formula  system  theory  remark  result
low-density amorphous InGaZnO4 (4.75 g/cm³)  O atom (bonded to 2 In and 1 Ga at 1.88 to 2.12 Å), defect-free quenched configuration #4  r²SCAN with semicore states  such values missed their lab check; a learned potential made the glass  quadrupole coupling C_Q of ¹⁷O 4.92 MHz
alpha-aluminium oxide  H-Ge pair (H_i–Ge_Al), charge state -1, total spin 1/2, approximate point group C3  DD-PBE0 on HSE06 geometries  -  net spin on all the Al atoms 0.01 electrons; net spin on all the Ge atoms 0.48 electrons; net spin on all the H atoms 0.06 electrons; net spin on all the O atoms 0.46 electrons
Rh(211) surface with adsorbed Rh(acac)(CO)2  acac: acetylacetonate  r²SCAN+rVV10//rev-vdW-DF2  the same calculation in rev-vdW-DF2 missed its lab check on binding energies; some starts fell apart, so it may be short-lived; the slab's lower magnetic state isn't used  harmonic free energy of adsorption at 10 Pa (200 °C) -3.40 eV; harmonic free energy of adsorption at 10 Pa (300 °C) -3.11 eV; harmonic free energy of adsorption at 10 Pa (400 °C) -2.82 eV
polar Pca2₁ phase of Hf0.5Zr0.5O2 with 3.12 cat.% Ti  no applied stress, random alloy modelled by one Zr16Hf15TiO64 SQS, single-domain, axis convention: 1 the longest axis, 3 parallel to P on the fluorite-referenced branch  r2SCAN  not checked against measurements  elastic constant C11 337 GPa; elastic constant C22 391 GPa; elastic constant C33 386 GPa; elastic constant C23 121 GPa; elastic constant C13 90 GPa; elastic constant C12 123 GPa